First-principles data

Formula & Symmetry & Theory & Mean atomic volume [Å^3/atom] \\
\hline
LuGa2AlO6 & R3 & optB88-vdW & 10.8 \\